First-principles data

r2SCAN+U ΔSCF gives CaLu2HfO6 in Pc a Eu(II) luminescence Stokes shift of 1.47 eV.